Computed values

Crystal & Symmetry & System & Functional & Remark & Result \\
\hline
KEuAu$_{2}$Al$_{2}$ & Cm & Li$_{Au}$ (7-fold site), doped with 25% lithium & PBE & doubtful & D(E) averaged from about 0.4 eV below to about 0.4 eV above E$_{F}$ 0.939 states/eV per atom; spin polarization near E$_{F}$ 57.41 % \\
WGeSi & Cmmm & Si$_{W}^{0}$ (next to 4 Ge and 6 Si), calculated in a cell of 36 atoms & PBEsol & - & D(E) averaged from about 0.4 eV below to about 0.4 eV above E$_{F}$ 0.275 states/eV per atom \\